Calculated properties

Calculations on NaAgGeBr4 (Imma, #74) with r2SCAN+rVV10 shifted to the HSE06 gap yield a refractive index at long wavelengths of 2.11, an electronic permittivity of 4.45, a refractive index at 589 nm of 2.22, a birefringence at long wavelengths of 0.045, a birefringence at 589 nm of 0.048 and a Abbe number of 13.
With r2SCAN+U+rVV10 shifted to the HSE06 gap, we obtain for Tl2MnAuBr6 (P1) a refractive index at long wavelengths of 2.85, an electronic permittivity of 8.11, a refractive index at 589 nm of 1.98, a birefringence at long wavelengths of 0.737, a birefringence at 589 nm of 0.491 and an onset of direct absorption at 1 per μm of 0.78 eV.
With r2SCAN+U shifted to the HSE06 gap, we obtain for Pb2Mo(PO4)(P2O7) (P21/c, #14) a refractive index at long wavelengths of 1.91, an electronic permittivity of 3.64, a refractive index at 589 nm of 1.95, a birefringence at long wavelengths of 0.030, a birefringence at 589 nm of 0.033 and a Abbe number of 31.
With r2SCAN+rVV10 shifted to the HSE06 gap, we obtain for K2SiP2 (Ibam, #72) a refractive index at long wavelengths of 2.33, an electronic permittivity of 5.44, a refractive index at 589 nm of 2.52, a birefringence at long wavelengths of 0.313, a birefringence at 589 nm of 0.409 and an onset of direct absorption at 1 per μm of 2.58 eV.
With r2SCAN+rVV10 shifted to the HSE06 gap, we obtain for C5H5Cl2Ru (C2/c, #15) a refractive index at long wavelengths of 2.03, an electronic permittivity of 4.10, a refractive index at 589 nm of 2.18, a birefringence at long wavelengths of 0.327, a birefringence at 589 nm of 0.546 and an onset of direct absorption at 1 per μm of 2.21 eV.
With r2SCAN shifted to the HSE06 gap, we obtain for Dy2Te4SO14 (P-1, #2) a refractive index at long wavelengths of 1.96, an electronic permittivity of 3.86, a refractive index at 589 nm of 2.01, a birefringence at long wavelengths of 0.106, a birefringence at 589 nm of 0.117 and a Abbe number of 32.
Calculations on PaRuV2O8 (Cmmm, #65) with r2SCAN+U shifted to the HSE06 gap yield a refractive index at long wavelengths of 2.87, an electronic permittivity of 8.26, a refractive index at 589 nm of 4.11, a birefringence at long wavelengths of 0.519, a birefringence at 589 nm of 2.353 and an onset of direct absorption at 1 per μm of 1.61 eV.
With r2SCAN shifted to the HSE06 gap, we obtain for Gd(HF)(BF4)2F (P21/m, #11) a refractive index at long wavelengths of 1.38, an electronic permittivity of 1.91, a refractive index at 589 nm of 1.39, a birefringence at long wavelengths of 0.008, a birefringence at 589 nm of 0.008 and a Abbe number of 150.
Calculations on Li2TlAsBr6 (R-3, #148) with r2SCAN shifted to the HSE06 gap + SOC yield a refractive index at long wavelengths of 2.19, an electronic permittivity of 4.78, a refractive index at 589 nm of 2.35, a birefringence at long wavelengths of 0.046, a birefringence at 589 nm of 0.055 and a Abbe number of 7.9.
Calculations on Ag2GeTeO6 (R3, #146) with r2SCAN shifted to the HSE06 gap yield a refractive index at long wavelengths of 2.01, an electronic permittivity of 4.04, a refractive index at 589 nm of 2.09, a birefringence at long wavelengths of 0.016, a birefringence at 589 nm of 0.009 and an onset of direct absorption at 1 per μm of 2.75 eV.
With r2SCAN shifted to the HSE06 gap, we obtain for Ga4TiO8 (C2/m) a refractive index at long wavelengths of 1.94, an electronic permittivity of 3.76, a refractive index at 589 nm of 1.98, a birefringence at long wavelengths of 0.088, a birefringence at 589 nm of 0.102 and a Abbe number of 31.
Calculations on FeGeF6 (P-1) with r2SCAN+U shifted to the HSE06 gap yield a refractive index at long wavelengths of 1.48, an electronic permittivity of 2.19, a refractive index at 589 nm of 1.49, a birefringence at long wavelengths of 0.006, a birefringence at 589 nm of 0.006 and a Abbe number of 71.
Calculations on Rb3Ac(BO3)2 (P-3m1, #164) with r2SCAN shifted to the HSE06 gap yield a refractive index at long wavelengths of 1.64, an electronic permittivity of 2.70, a refractive index at 589 nm of 1.66, a birefringence at long wavelengths of 0.037, a birefringence at 589 nm of 0.039 and a Abbe number of 57.
With r2SCAN+U shifted to the HSE06 gap, we obtain for Ra2FeTaO6 (Fm-3m, #225) a refractive index at long wavelengths of 2.20, an electronic permittivity of 4.85, a refractive index at 589 nm of 2.29, a Abbe number of 16, an onset of direct absorption at 1 per μm of 3.25 eV and a theoretical onset above band gap of 0.04 eV.
Calculations on ZnNiPdO4 (Imma, #74) with r2SCAN+U shifted to the HSE06 gap yield a refractive index at long wavelengths of 2.51, an electronic permittivity of 6.31, a refractive index at 589 nm of 2.87, a birefringence at long wavelengths of 0.144, a birefringence at 589 nm of 0.195 and an onset of direct absorption at 1 per μm of 2.03 eV.
With r2SCAN+U shifted to the HSE06 gap, we obtain for Cs4Rb2ZnCoO5 (Cm, #8) a refractive index at long wavelengths of 1.84, an electronic permittivity of 3.40, a refractive index at 589 nm of 1.91, a birefringence at long wavelengths of 0.052, a birefringence at 589 nm of 0.073 and an onset of direct absorption at 1 per μm of 2.99 eV.
Calculations on YScGe2O7 (C2, #5) with r2SCAN shifted to the HSE06 gap yield a refractive index at long wavelengths of 1.80, an electronic permittivity of 3.25, a refractive index at 589 nm of 1.83, a birefringence at long wavelengths of 0.040, a birefringence at 589 nm of 0.042 and a Abbe number of 49.
Calculations on MgMn(SeO4)2 (I-4m2, #119) with r2SCAN+U shifted to the HSE06 gap yield a refractive index at long wavelengths of 1.81, an electronic permittivity of 3.29, a refractive index at 589 nm of 1.84, a birefringence at long wavelengths of 0.109, a birefringence at 589 nm of 0.113 and a Abbe number of 43.
Calculations on MgFeAlO4 (P4122) with r2SCAN+U shifted to the HSE06 gap yield a refractive index at long wavelengths of 1.87, an electronic permittivity of 3.50, a refractive index at 589 nm of 1.91, a birefringence at long wavelengths of 0.004, a birefringence at 589 nm of 0.003 and a Abbe number of 27.
Calculations on KSrCoH6 (F-43m, #216) with r2SCAN shifted to the HSE06 gap yield a refractive index at long wavelengths of 1.77, an electronic permittivity of 3.15, a refractive index at 589 nm of 1.81, a Abbe number of 35, an onset of direct absorption at 1 per μm of 5.83 eV and a theoretical onset above band gap of 1.46 eV.
With r2SCAN shifted to the HSE06 gap + SOC, we obtain for PbBiIO6 (P312) a refractive index at long wavelengths of 2.21, an electronic permittivity of 4.89, a refractive index at 589 nm of 2.33, a birefringence at long wavelengths of 0.155, a birefringence at 589 nm of 0.184 and a Abbe number of 12.
With r2SCAN+rVV10 shifted to the HSE06 gap, we obtain for NaTl2NbSe4 (I-4, #82) a refractive index at long wavelengths of 2.60, an electronic permittivity of 6.77, a refractive index at 589 nm of 2.98, a birefringence at long wavelengths of 0.015, a birefringence at 589 nm of 0.050 and an onset of direct absorption at 1 per μm of 2.51 eV.
With r2SCAN+U shifted to the HSE06 gap, we obtain for NaInUCl6 (P-31c, #163) a refractive index at long wavelengths of 1.76, an electronic permittivity of 3.11, a refractive index at 589 nm of 1.81, a birefringence at long wavelengths of 0.000, a birefringence at 589 nm of 0.001 and a Abbe number of 17.
Calculations on Tl2InPaF8 (I-4m2, #119) with r2SCAN shifted to the HSE06 gap yield a refractive index at long wavelengths of 1.80, an electronic permittivity of 3.25, a refractive index at 589 nm of 1.86, a birefringence at long wavelengths of 0.008, a birefringence at 589 nm of 0.014 and a Abbe number of 17.
Calculations on AuNpO5 (C2/m, #12) with r2SCAN shifted to the HSE06 gap yield a refractive index at long wavelengths of 2.62, an electronic permittivity of 6.87, a refractive index at 589 nm of 2.93, a birefringence at long wavelengths of 0.625, a birefringence at 589 nm of 0.803 and an onset of direct absorption at 1 per μm of 2.58 eV.
With r2SCAN shifted to the HSE06 gap + SOC, we obtain for TlBe2F5 (C2/c, #15) a refractive index at long wavelengths of 1.54, an electronic permittivity of 2.36, a refractive index at 589 nm of 1.56, a birefringence at long wavelengths of 0.007, a birefringence at 589 nm of 0.007 and a Abbe number of 42.
With r2SCAN shifted to the HSE06 gap, we obtain for KGe3TaO9 (P-6c2, #188) a refractive index at long wavelengths of 1.71, an electronic permittivity of 2.91, a refractive index at 589 nm of 1.73, a birefringence at long wavelengths of 0.030, a birefringence at 589 nm of 0.034 and a Abbe number of 42.
Calculations on NaLaSn2Se4 (P2/m, #10) with r2SCAN+rVV10 shifted to the HSE06 gap yield a refractive index at long wavelengths of 3.13, an electronic permittivity of 9.79, a refractive index at 589 nm of 3.77, a birefringence at long wavelengths of 0.151, a birefringence at 589 nm of 0.244 and an onset of direct absorption at 1 per μm of 1.97 eV.
With r2SCAN shifted to the HSE06 gap, we obtain for Ag7Zr6F31 (R-3, #148) a refractive index at long wavelengths of 1.67, an electronic permittivity of 2.78, a refractive index at 589 nm of 1.68, a birefringence at long wavelengths of 0.012, a birefringence at 589 nm of 0.013 and a Abbe number of 61.
Calculations on Rb2Sc2ZrTe6 (C2/m, #12) with r2SCAN shifted to the HSE06 gap + SOC yield a refractive index at long wavelengths of 2.87, an electronic permittivity of 8.26, a refractive index at 589 nm of 3.28, a birefringence at long wavelengths of 0.526, a birefringence at 589 nm of 0.558 and an onset of direct absorption at 1 per μm of 1.22 eV.
Calculations on RbCrReO6 (C2, #5) with r2SCAN+U shifted to the HSE06 gap yield a refractive index at long wavelengths of 2.14, an electronic permittivity of 4.58, a refractive index at 589 nm of 2.31, a birefringence at long wavelengths of 0.316, a birefringence at 589 nm of 0.442 and an onset of direct absorption at 1 per μm of 2.60 eV.
Calculations on NaNbN2 (R-3m, #166) with r2SCAN shifted to the HSE06 gap yield a refractive index at long wavelengths of 2.94, an electronic permittivity of 8.62, a refractive index at 589 nm of 3.55, a birefringence at long wavelengths of 0.752, a birefringence at 589 nm of 1.304 and an onset of direct absorption at 1 per μm of 2.22 eV.